Computed values

When CsK$_2$Ho(PO$_4$)$_2$ (space group P$\bar{3}$m1) is calculated with r2SCAN meta-GGA (remark: 4f levels left out), the calculated electronic band gap is 5.8 eV.
We ran r²SCAN+rVV10 on TiGeO4 (space group Cmmm) and found that its calculated electronic band gap is 1.7 eV.
Measurements on CoSb3 (Im-3) find a band gap of 0.23 eV (skutterudite). We ran HSE06 hybrid DFT on CoSb3 (space group Im-3) and found that its calculated electronic band gap is 0.8 eV.
We ran HSE06 hybrid DFT on RhSb2 (space group P21/c) and found that its calculated electronic band gap is 0.1 eV.